When substitutional In at the Ni site 0.3 Å below the Ni/Si-terminated NiSi(111) surface (off-site relaxation of In, indices for a cell with b < a < c) is calculated with BEEF-vdW on rescaled rev-vdW-DF2 geometries (remark: the same calculation in rev-vdW-DF2 missed its lab check on pure metals; metastable, as the impurity lies lower away from the site), the ΔE for host + InH₃(g) → host with In replacing one Ni + 3/2 H₂(g) + Ni(s, ferromagnetic) is -1.18 eV.
When substitutional Ta at the Ru site 4.3 Å below the Al-terminated RuAl(100) surface is calculated with BEEF-vdW on rescaled rev-vdW-DF2 geometries (remark: the same calculation in rev-vdW-DF2 missed its lab check on pure metals), the substitution energy of Ta for Ru relative to bulk Ta and bulk Ru is 0.50 eV.
When Pd on Ta's site in amorphous Ta4N5 (mean over sites) is calculated with RPBE on r²SCAN geometries (remark: not checked against measurements; a learned potential made the glass), the E_sub (vs. bulk Pd and bulk Ta) is 1.70 eV.
When the P_Ti defect 3.1 Å beneath the Si/Ti-terminated (210) surface of TiSi (axes b < c < a, P relaxes off the site) is calculated with r²SCAN+rVV10 on rescaled rev-vdW-DF2 geometries (remark: the same calculation in rev-vdW-DF2 missed its lab check on pure metals; metastable, as a structure with a displaced host atom lies lower), the ΔE_sub (P from PH₃(g) − 3/2 H₂(g), Ti to Ti(s)) is 3.04 eV and the segregation energy E_seg with respect to the same type of site at a depth of 5.1 Å (negative if this site is favoured) is -0.68 eV.